Computed values

SrLaAgSe3 [P21/m], (100) surface, 7.6 Å film / HSE / theoretical energy band gap: 2.0 eV
AuAg4In [Cmmm], (100) surface, 4.1 Å film / DFT-LDA / theoretical energy band gap: 0.0 eV
ScAgSe2 [P212121], (010) surface, 9.8 Å thick / r²SCAN / theoretical energy band gap: 1.7 eV
In2AlP3 [Cm], (010) surface, 18.3 Å thick / HSE / theoretical energy band gap: 1.8 eV
Mg4Rh5Ge [P4/mmm], (110) surface, 4.3 Å thick / BLYP / theoretical energy band gap: 0.0 eV
copper indium telluride (CuInTe2) [Pmn21], (100) surface, 4.4 Å thick / HISS+SOC / theoretical energy band gap: 1.7 eV; vs lab value: bulk CuInTe2 (chalcopyrite, I-42d): band gap = 0.95 eV (298 K)
GaGeSb [R-3m] / r2SCAN+D3(BJ)+SOC / theoretical energy band gap: 0.0 eV
ZnTa2O6 [P42/mnm], (001) surface, 18.3 Å film / HSE / theoretical energy band gap: 4.1 eV; vs lab value: bulk ZnTa2O6 (Pbcn): band gap = 4.36 eV
CrRu3 [Imm2], (100) surface, 8.0 Å film / HISS / theoretical energy band gap: 0.0 eV
Ag3AuAl4S2Te6 [P1] / HSE12 / theoretical energy band gap: 2.1 eV
MoNi2Cu [P4/mmm], (110) surface, 5.5 Å thick / r²SCAN / theoretical energy band gap: 0.0 eV
Sr3CaS4 [P4/mmm], (110) surface, 5.9 Å film / HSE / theoretical energy band gap: 3.8 eV
KBa2BiO [C2/m] / HSE / theoretical energy band gap: 0.7 eV
YAuO [P4/nmm], (100) surface, 3.8 Å film / HSE / theoretical energy band gap: 2.7 eV
Co6HfZrTiSi6 [Fmm2] / DFT-LDA / theoretical energy band gap: 0.0 eV
Nb4V2C3, film, in (10-10) orientation,, thickness ≈ 9 Å, indexed as {11-20} in the underlying hexagonal cell / HISS / theoretical energy band gap: 0.0 eV
MgPb2SnSe4 [C2/m], (010) surface, 8.3 Å thick / HSE12 / theoretical energy band gap: 2.0 eV
MgScPt [Pnma], (001) surface, 8.3 Å thick / HSE / theoretical energy band gap: 0.0 eV
Ru3RhAl4 [P4/mmm], (110) surface, 10.5 Å thick / HSE / theoretical energy band gap: 0.0 eV
Y4Ge2N [I4/mmm], (001) surface, 22.6 Å film / optB88-vdW / theoretical energy band gap: 0.0 eV
AgZn2BO4 [I-42m], (100) surface, 11.8 Å thick / HSE03 / theoretical energy band gap: 1.9 eV
SbSeCl [C2/m], 2D slab, 1 monolayer / HISS / theoretical energy band gap: 2.1 eV
Li2ReBr6 [P-31m] / HSE (remark: not the ground state) / theoretical energy band gap: 2.5 eV
Ca4Au3Bi [R-3m] / DFT-LDA / theoretical energy band gap: 0.0 eV
V4WIr5 [P4/mmm] / HSE / theoretical energy band gap: 0.0 eV
Ta3WMo2 [Cmmm], (100) surface, 4.6 Å thick / HSEsol+SOC / theoretical energy band gap: 0.0 eV
In2CS [R-3m] / HSE / theoretical energy band gap: 0.0 eV
Sc2Cu2Zn3 [C2/m], (100) surface, 4.2 Å thick / HSE / theoretical energy band gap: 0.0 eV
Ni3InAl2, film, in (110) orientation,, thickness: approx. 8 Å, indexing: ordered cell / r²SCAN / theoretical energy band gap: 0.0 eV
ordered Zr0.75Ti0.25Rh [P4/mmm], (110) surface, 4.4 Å thick / HSE / theoretical energy band gap: 0.0 eV
Sr3BeN2O [P4/mmm], (110) surface, 7.9 Å thick / HSE / theoretical energy band gap: 1.7 eV
CsZnAs [P-6m2], (11-20) surface, 4.2 Å thick / r²SCAN / theoretical energy band gap: 1.7 eV